Simulation summary

compound & symmetry & method & net magnetic moment μ [Bohr magnetons per atom] \\
\hline
cubic FeRhPdZn & F-43m & DFT (LDA) & 0.98 \\
monoclinic Mn2Hf3S8 & C2/m & DFT-PBEsol & 0.75 \\